First-principles data

transition-state theory on r²SCAN+rVV10 (no better than guessing on published processes) predicts that the initial uptake of tricarbonyl(trimethylenemethane)ruthenium after the inhibitor pyrrole (100 Pa; a full layer wherever it stays) on uncovered TiN(100) vs. amorphous Si₃N₄ functionalized with NH₂ at 4.3/nm² and NH at 4.3/nm² (partial pressure of the precursor: 10 Pa) (remark: this method missed its lab check on sticking probabilities; first steps on ideal surfaces, not a film's selectivity; one patch of a glass that a learned potential made; the limits are for a further step that takes 1 s or no time; the slab has a lower form; this approach missed its lab check on selectivity; uptake on Si3N4 is rough; uptake on TiN(100) is rough) has a lower limit of log10 of the uptake rate on TiN(100) over that on Si₃N₄ at 150 °C of -14.3, a lower limit of log10 of the uptake rate on TiN(100) over that on Si₃N₄ at 250 °C of -12.4, a lower limit of log10 of the uptake rate on TiN(100) over that on Si₃N₄ at 350 °C of -10.7, an upper-bound log10 uptake-rate ratio TiN(100)/Si₃N₄ at 150 °C of -3.9, an upper-bound log10 uptake-rate ratio TiN(100)/Si₃N₄ at 250 °C of -1.8 and an upper-bound log10 uptake-rate ratio TiN(100)/Si₃N₄ at 350 °C of -1.8.